Calculations on B<sub>5</sub>Be<sub>6</sub>Ca<sub>3</sub>FO<sub>16</sub> [P6<sub>3</sub>/m] with DFT (r2SCAN) yield a nearest neighbours (B–O) of 1.38 Å, a nearest neighbours (Be–O) of 1.60 Å and a nearest neighbours (Ca–F) of 2.22 Å.
Calculations on La<sub>2</sub>Ni<sub>2</sub>Si [Immm] with DFT (r2SCAN) yield a shear modulus of 21.5 GPa, a Young's modulus of 58.5 GPa, a Poisson ratio of 0.36, a density of 7.03 g/cm³, a hydrostatic bulk modulus of 64.9 GPa and a universal anisotropy index of 1.5.
With DFT (r2SCAN), we obtain for F<sub>9</sub>GaNa<sub>2</sub>Rb<sub>3</sub> [P-3m1] a states at the Fermi level of 0.26 per eV per atom.
Calculations on Co<sub>3</sub>K<sub>2</sub>Se<sub>4</sub> [Fmmm] with DFT (r2SCAN) yield a volume of 23.1 Å³/atom.
With r²SCAN+U, we obtain for fredrikssonite (BMg<sub>2</sub>MnO<sub>5</sub>) a largest spin moment within a sphere of 3.34 μB and a best other order less best altermagnet of -38 meV per magnetic atom.
With r²SCAN+rVV10, we obtain for As<sub>2</sub>Cs<sub>2</sub>GaK [Ibam] a mean Bader charge (Cs) of 0.69 e, a mean Bader charge (K) of 0.72 e, a mean Bader charge (Ga) of 0.59 e and a mean Bader charge (As) of -1.34 e.
With DFT (r2SCAN), we obtain for Al<sub>2</sub>BaIrMg [P4/mmm] (remark: metallic, and in good metals electrons carry most of the heat) a bulk over shear modulus of 1.59, a longitudinal sound speed of 4.82 km/s, a transverse sound speed of 2.82 km/s, a mean sound speed of 3.12 km/s, a Debye temperature of 324 K and a minimum lattice thermal conductivity of 0.70 W/(m K).
Calculations on CsFH<sub>2</sub>Sr [P4/mmm] with r²SCAN shifted to the HSE06 gap yield a refractive index at long wavelengths of 1.64, an electronic permittivity of 2.69, a refractive index at 589 nm of 1.68, a birefringence at long wavelengths of 0.003, a birefringence at 589 nm of 0.005 and a Abbe number of 25.
Calculations on AuCu<sub>3</sub> [Pmmn] with DFT (r2SCAN) yield a mean Bader basin volume (Cu) of 11.3 Å³ and a mean Bader basin volume (Au) of 18.2 Å³.
Calculations on As<sub>2</sub>Ba<sub>2</sub>CuO<sub>8</sub> [C2/m] with DFT (r2SCAN) yield an elastic constant (C44) of 10.0 GPa, an elastic constant (C55) of 22.1 GPa, an elastic constant (C66) of 15.6 GPa, an elastic constant (C15) of 2.7 GPa, an elastic constant (C25) of 4.0 GPa and an elastic constant (C35) of -3.9 GPa.
Calculations on Fr<sub>3</sub>H<sub>5</sub>Mg [I4/mcm] with r²SCAN+rVV10 yield an electrons per atom (filled shells, H 1s) of 1.6 and a band centre from the valence band top (filled shells, H 1s) of -1.94 eV.
Calculations on MgNiGe3 [Cmmm] with DFT (r2SCAN) yield a states at the Fermi level per eV per atom of its element (Ni 3d) of 0.33, a states at the Fermi level per eV per atom of its element (Ge 4s) of 0.042 and a states at the Fermi level per eV per atom of its element (Ge 4p) of 0.24.
Calculations on AlPt<sub>4</sub>Sn<sub>3</sub>Y<sub>2</sub> [P-4m2] with DFT (r2SCAN) yield an interband ε2 (3 eV) of 10 and an interband ε2 (5 eV) of 7.2.
With hybrid DFT (HSE06), we obtain for Cu<sub>3</sub>O<sub>4</sub>Sn [Cm] a sizes of the largest moments within atomic spheres (Cu) of 0.39 μB.
With DFT (r2SCAN), we obtain for AmPO4 [P21/c] an electron density of states mass of 15 m_e, an effective density of conduction states at 300 K of 1.5e+21 per cm³, a distance to the next conduction band of its spin of 0.00 eV, a distance to the conduction bottom of the other spin of 2.59 eV, a hole mass of 15 m_e and a hole density of states mass of 9.5 m_e.
With DFT (r2SCAN), we obtain for Fe<sub>2</sub>Pt [P6<sub>3</sub>/mmc] a states at the Fermi level per eV per atom of its element (Fe 3d) of 0.50 and a states at the Fermi level per eV per atom of its element (Pt 5d) of 0.27.